Calculated properties

AM05 run on CsNa2TaSe4 in I-42m (remark: without LO-TO splitting) finished: highest zone-center phonon = 273 cm⁻¹